{"formula": "TbFe6Ga6", "sg": "Immm", "xc": "r2SCAN", "mass density [g cm⁻³]": 8.19, "energy above the convex hull of competing phases [meV atom⁻¹]": -6, "DOS at EF [per eV per atom]": 0.41}
{"formula": "Ba3GeO", "sg": "Pnma", "xc": "DD-r2SCANH with spin-orbit coupling", "difference between the lowest direct and fundamental band gaps (E_dir − Eg) in DD-r2SCANH [eV]": 0.00}
{"formula": "SnV4O12", "sg": "C2", "case": "(100) slab", "xc": "r2SCAN+rVV10", "VBM depth below vacuum [eV]": 8.82}
{"formula": "C14 MgCo2", "sg": "P6_3/mmc", "xc": "r2SCAN, from the optical spectrum", "Drude plasma frequency [eV]": 6.02}
{"formula": "CaHg2Se3", "sg": "Imm2", "xc": "HSE06", "calculated bandgap energy [eV]": 1.24}
{"formula": "BaNi2Ge", "sg": "Pmmn", "xc": "r2SCAN", "total magnetic moment per atom [μB per atom]": 0.00}
{"formula": "ZrMo7", "sg": "P4/mmm", "case": "(001) slab", "xc": "PBEsol", "surface energy [J m⁻²]": 3.15}
{"formula": "VSbO4", "sg": "I4_1/amd", "xc": "r2SCAN+rVV10", "V/N [A^3/atom]": 13.4}
{"formula": "Bi3SbSe6", "sg": "P21/m", "case": "(001) surface", "xc": "r2SCAN+rVV10", "surface energy [J m⁻²]": 0.29}
{"formula": "NaBiPd2F8", "sg": "I422", "xc": "HSE06", "calculated minimum direct energy gap [eV]": 3.24}
{"formula": "Au4Pb3", "sg": "Cmcm", "case": "(010) slab", "xc": "r2SCAN", "surface energy [J m⁻²]": 0.52}
{"formula": "Ti4Al2CO", "sg": "Pmma", "case": "temperature: 300, grain: 20", "xc": "Boltzmann equation in r2SCAN", "mean ratio of phonon line width to phonon frequency at 300 K (DFT-BTE, r2SCAN) [%]": 0.48, "wave-like tunneling fraction of the lattice thermal conductivity at 300 K from the Boltzmann transport equation with r2SCAN [%]": 1.18}
{"formula": "GaSiO3", "sg": "P-31m", "xc": "Boltzmann equation in the hybrid HSE06", "max-to-min anisotropy ratio of the phonon thermal conductivity at 300 K from HSE06 BTE calculations": 1.65, "LTC in the most thermally resistive direction at 300 K from the phonon Boltzmann equation at the HSE06 level [W/m-K]": 30.78, "mean relative phonon linewidth at 300 K (HSE06) [%]": 0.7, "average lattice thermal conductivity at 300 K (HSE06) [W/m-K]": 44.09}
{"formula": "Ca3Al2N4", "sg": "C2/c", "xc": "r2SCAN", "bulk modulus [GPa]": 121}
{"formula": "ordered Bi2Se1.5S1.5", "sg": "R3m", "xc": "r2SCAN with spin-orbit coupling", "band gap calculated with r2SCAN including spin-orbit coupling [eV]": 0.07}
{"formula": "Ca3Ga3Al", "sg": "Imm2", "xc": "r2SCAN, with independent particles", "193 nm k value of the film": 1.87, "film refractive index at 193 nm": 0.96}
{"formula": "NiAuSb4", "sg": "P21/c", "xc": "G0W0@r2SCAN", "G0W0 quasiparticle lifetime of electrons 2 eV above the Fermi level [fs]": 7.7, "G0W0 electron inelastic mean free path at 2 eV [nm]": 4.1, "G0W0 electron inelastic mean free path at 5 eV [nm]": 1.6, "quasihole lifetime at 2 eV from one-shot GW [fs]": 8.7, "hot-hole inelastic mean free path λh at 2 eV from one-shot GW [nm]": 1.7}
{"formula": "MgMnTe2", "sg": "I-42d", "xc": "HSE06", "calculated minimum direct energy gap [eV]": 3.32}
{"formula": "Cs2P2S6", "sg": "Immm", "xc": "r2SCAN", "calculated Kane parameter Ep for the transition across the lowest direct bandgap [eV]": 0.00}
{"formula": "Ba2GaSn3", "sg": "Cm", "xc": "Eliashberg theory (on r2SCAN's linear response, with PBEsol's spin-orbit correction)", "r2SCAN electronic specific heat coefficient γ, including any spin-orbit correction [mJ/(mol K²)]": 9.87, "superconducting transition temperature from anisotropic Eliashberg theory in r2SCAN, including any correction for spin-orbit coupling [K]": 2.0, "EPC constant λ": 0.633, "Tc (iso. Eliashberg, r2SCAN, incl. any SOC correction) [K]": 1.8, "relative spread of the superconducting gap over the Fermi surface (r2SCAN, with any SOC correction) [%]": 52, "clean-limit London penetration depth (r2SCAN, with any spin-orbit correction) [nm]": 87}
{"formula": "Mn3WO6", "sg": "R-3", "xc": "r2SCAN+U, with HSE06's ε∞", "maximum phonon frequency ω_max at Γ (with NAC) [cm^-1]": 806, "highest principal index of refraction": 2.19}
{"formula": "W2AlB2", "sg": "P4/mbm", "case": "(210) slab", "xc": "r2SCAN", "vacuum work function [eV]": 4.55}
{"formula": "ilmenite-type CuVO3", "sg": "R-3", "xc": "r2SCAN+U", "bulk modulus [GPa]": 147}
{"formula": "Ca4Ga3Si", "sg": "Pmm2", "xc": "r2SCAN", "E_f [eV/atom]": -0.56}